Task: estimate the r²SCAN+rVV10 result for a surface N atom (bonded to 2 H and Si, and to In of the adsorbate; 0.1 Å below the adsorbate-free surface's top heavy atom) beside the adsorbed product of the step N-H* + InMe3 → N-InMe2* + CH4 on Si(100)-(2×1) with one NH$_{2}$ and one H coadsorbed on each dimer in a non-alternating arrangement along the row (at a coverage of 0.85/nm²) (remark: the product may have lower forms).
Answer: bonded N–H distance 1.02 Å, bonded N–Si distance 1.81 Å and substrate–adsorbate bond distance d(N–In) 2.44 Å

Q: What does r²SCAN molecular dynamics give for one impact of a neutral 25 eV Ar atom on chlorinated m-HfO$_{2}$($\bar{1}$11) with 2.3 singly coordinated and 6.9 bridging Cl per nm² (incident along the normal, aimed at a point 0.1 Å from the highest Hf atom, on a line that passes 0.10 Å from Hf at the top and 1.27 Å from O 1.5 Å below the top, slab at 0 K) (remark: not checked against measurements; the total energy wasn't well conserved; one trajectory, not a mean)?
A: The final translational energy E$_{f}$ of scattered Ar is 9.22 eV and the percentage of initial kinetic energy retained by the reflected argon is 36.9 %.